Simulation summary

## ZnCdMg2O4 (#6)
MACE-MPA-0 (machine-learned potential) results
compression modulus: 102 GPa